Computed values

With TASK, we obtain for substitutional As on the Ga site near the As-terminated In$_{0.5}$Ga$_{0.5}$As(001) surface covered with Al$_2$O$_3$ (2.3 Å beneath the top (001) surface of In$_{0.5}$Ga$_{0.5}$As, As-terminated, in contact with Al$_2$O$_3$, interface 1) (remark: one site in one model; shallow levels aren't counted) a thermodynamically stable charge state for E$_F$ at the In$_{0.5}$Ga$_{0.5}$As valence band maximum of 1 e and a charge state with the lowest formation energy for E$_F$ at the CBM of In$_{0.5}$Ga$_{0.5}$As of 0.00 e.